| compound | space group | theory | E_f [eV/atom] |
|---|---|---|---|
| NpHO | R-3m | DFT-r2SCAN | -2.21 |
| Ti-In-Bi compound Ti4InBi | Cmmm | DFT-r2SCAN | -0.18 |
| K3Nd(C2O4)3·3H2O | P-1 | r2SCAN+rVV10 | -1.62 |
| lanthanum palladium germanide La2Pd3Ge3 | Pmmn | DFT-r2SCAN | -0.94 |